Computed values

monoclinic HfO2 (P21/c), Ar migration by the interstitial mechanism, path: the lowest for long-range travel within one plane, charge 0
functional: r²SCAN
remark: not checked against measurements
diffusion energy barrier: 2.53 eV
migration volume (positive if pressure raises the barrier): 9.7 Å^3
dE_m/dε for in-plane biaxial strain, (001) plane (ε > 0 in tension): -240 meV/%
strain derivative of the migration barrier for uniaxial stress along [100] (tensile strain positive): -83 meV/%

molybdenum phosphide (P-6m2), freestanding (10-10) thin film (t = 1.12 nm), thickness: 8 atomic layers, termination: asymmetric (P on top), adsorbate: N (ordered, top side only), coverage: 9.7 atoms/nm²
functional: r²SCAN
remark: the adsorbed layer is unstable against desorbing as molecules
adsorption height of N relative to the highest film atom: 0.73 Å
shortest N–P adsorbate–substrate distance: 1.75 Å

reaction Ti(CH3CH(CH3)O)(NH2)* → Ti(CH3CH(CH3)OH)(NH)* on N/Ti-terminated TiN(100)
functional: optB88-vdW//rev-vdW-DF2
remark: this method puts whole depositions too far uphill
reaction energy for separately adsorbed reactants and products: 1.90 eV

Si-Si bond oxidation by H<sub>2</sub>O<sub>2</sub> in water (silicon cluster model SiH<sub>2</sub>(OH)-SiH<sub>3</sub>), with 3 extra water molecules treated explicitly, 1 mol L⁻¹ etchant, oxidation via a multistep mechanism
functional: DLPNO-CCSD(T)/CBS//B3LYP-D4 plus ωB97M-V/SMD solvation
remark: this method missed its lab check
G<sub>rel</sub> of the reactant complex (RC) at 25 °C, with the infinitely separated reactants set to zero: 25.6 kJ/mol
first transition-state Gibbs energy referenced to infinitely separated reactants (silicon–oxygen bond formation and 2 hydrogen transfers, 25 °C): 91.3 kJ/mol
G(first intermediate, adduct) − G(separated reactants) at 25 °C: 83.4 kJ/mol
Gibbs free energy of TS2 (2 H transfers) relative to the separated reactants at 25 °C: 90.4 kJ/mol
G(INT2, adduct) − G(separated reactants) at 25 °C: 42.9 kJ/mol
Gibbs energy of the third transition state relative to the separated reactants (Si-O forms, Si-Si breaks, O-O breaks and H transfer, 25 °C): 84.5 kJ/mol